First-principles data

harmonic transition-state theory on rev-vdW-DF2 gives the conversion of adsorbed C6H6 to adsorbed CHCHCHCHCHCH on Rh(100) (remark: this method missed its lab check on barriers) a base-10 logarithm of the forward reaction rate constant in s⁻¹ at 200 °C of -3.7, a base-10 logarithm of the forward reaction rate constant in s⁻¹ at 300 °C of -0.8, a base-10 logarithm of the forward reaction rate constant in s⁻¹ at 400 °C of 1.2, a log10 of the reverse rate coefficient in s⁻¹ at 300 °C of 5.6 and a log10 of the fraction of gas-phase collisions with the surface that lead to reaction at 300 °C of 0.0.

harmonic transition-state theory on optB88-vdW//rev-vdW-DF2 gives the reaction MoCp2Cl2* + H* → MoCp2Cl* + HCl* on Mo(110) (remark: the same calculation in rev-vdW-DF2 missed its lab check on barriers; the barrier may be far too high, as the path may not begin at the reactant's lowest pose; the path's real top is probably higher; probably too high; only an estimate, as no saddle converged) a log10 of the forward rate coefficient in s⁻¹ per surface site at 200 °C, for unit coverages of the reactants of -19.4, a log10 of the forward rate coefficient in s⁻¹ per surface site at 300 °C, for unit coverages of the reactants of -13.3 and a log10 of the forward rate coefficient in s⁻¹ per surface site at 400 °C, for unit coverages of the reactants of -9.1.